Calculations on a Cl atom (bonded to Al; one of 2 alike) of intact adsorbed AlCl3 on fluorinated monoclinic HfO2(-111), with 18.3 F per nm² (coverage 0.76 per nm²) with PBEsol ΔSCF on r²SCAN+rVV10 geometries (remark: its lab check passed, but had no case like this; the surface is metastable, as it has a lower form; a bond of the surface opens) yield a Cl 2p3/2 BE (vs. E_vac of the adsorbate-free surface, one-point calibration to experiment) of 205.67 eV.